Formula	System	Functional	Remark	Electron affinity [eV]
Bi4GeSnTe8	free-standing 2D crystal	HSE06@PBE	doubtful	4.85
HfS8Sn3	free-standing 2D crystal, -1% in-plane biaxial strain	DFT (r2SCAN)	-	5.71
O2W	free-standing 2D crystal	DFT (r2SCAN)	-	5.18
BiSbTe3	sheet, -3% biaxial strain in its plane	DFT-PBEsol	-	3.84
Ge2SSe	free-standing 2D crystal, +4% uniaxial strain along the shortest lattice vector	hybrid DFT (HSE06)	-	3.40
As2S3	free-standing 2D crystal, uniaxial ΔL/L0 = -1% along the in-plane direction orthogonal to a shortest lattice vector	PBEsol+D3	-	3.70
Bi2GeTe4	free-standing 2D crystal, -1% uniaxial strain along the shortest lattice vector	DFT (r2SCAN)	doubtful	4.13
SbScSeTe2	free-standing 2D crystal	DFT (r2SCAN)	doubtful	4.08
MoTe2	free-standing 2D crystal, +1% in-plane biaxial strain	MS2	-	3.89
InSe	sheet, +1.6% uniaxial strain in its plane, at right angles to a shortest lattice vector, other dimensions held	HSE06@PBE	-	4.46
GeS	free-standing 2D crystal, +1.2% in-plane biaxial strain	HSE06@PBE	-	2.95
PSi	free-standing 2D crystal, at the lattice parameters of GeP	LAK	-	3.89
Ge4STe3	free-standing 2D crystal	MS2	-	3.48
I3Y	free-standing 2D crystal	LAK	-	3.28
GaSbSe3	free-standing 2D crystal	HSEsol	doubtful	4.98
HfSSe	free-standing 2D crystal	WC	-	5.04